Computed values

With DFT (r2SCAN), we obtain for the dilute limit of Tc doping in HfZr5N5 (space group C2/m) a heat of solution of technetium on the zirconium sublattice of 2.06 eV, an enthalpy of solution of Tc substituting for Zr at the solubility limit of 2.75 eV and a volume change per Tc atom substituting for Zr of -6.2 Å3.